{"formula": "Ti6CO2", "sg": "Pnnm", "case": "(0 0 1)-oriented surface, 8.9 Å film", "xc": "HISS", "work function Φ [eV]": 2.9}
{"formula": "Co6GaAl5", "sg": "Cmmm", "case": "(0 1 0)-oriented surface, 18.0 Å film", "xc": "r2SCAN+rVV10", "work function Φ [eV]": 5.0}
{"formula": "Nb4SiBi2", "case": "(100) film, about 10 Å thick (on the ordered crystal's own axes), with Ta for the outermost Nb", "xc": "HSE03", "work function Φ [eV]": 4.4}
{"formula": "WC-type ruthenium monoboride", "case": "(11-20)-oriented surface, 5.7 Å film", "xc": "r2SCAN+SOC", "work function Φ [eV]": 4.2}
{"formula": "Eu2PBr", "sg": "R-3m", "case": "(10-10)-oriented surface, 4.9 Å film", "xc": "DFT (PBEsol)", "work function Φ [eV]": 2.2}
{"formula": "TaCo", "sg": "Cmcm", "case": "(0 1 0)-oriented surface, 8.3 Å film", "xc": "DFT (PBEsol)", "work function Φ [eV]": 3.9}
{"formula": "LaMn2GeSi", "sg": "I4mm", "case": "(1 0 0)-oriented surface, 6.0 Å film", "xc": "HSE06 hybrid DFT", "remark": "doubtful", "work function Φ [eV]": 3.3}
{"formula": "PdAu4Ag4", "sg": "I4/mmm", "case": "(001) surface, 8.0 Å film", "xc": "optPBE-vdW", "work function Φ [eV]": 4.9}
{"formula": "PdAgF4", "sg": "P21/c", "case": "(001) surface, 5.6 Å film", "xc": "DFT (PBEsol)", "work function Φ [eV]": 6.9}
{"formula": "TaRu2Ge", "sg": "I4/mmm", "case": "(1 0 0)-oriented surface, 8.3 Å film", "xc": "HSE06 hybrid DFT", "work function Φ [eV]": 4.6}
{"formula": "ScTiNi2", "sg": "P4/mmm", "case": "(1 1 0)-oriented surface, 4.3 Å film", "xc": "HSE06 hybrid DFT", "work function Φ [eV]": 3.5}
{"formula": "In4SnTe5", "sg": "I4/mmm", "case": "(100) surface, 8.8 Å film", "xc": "HSE06 hybrid DFT", "work function Φ [eV]": 4.5}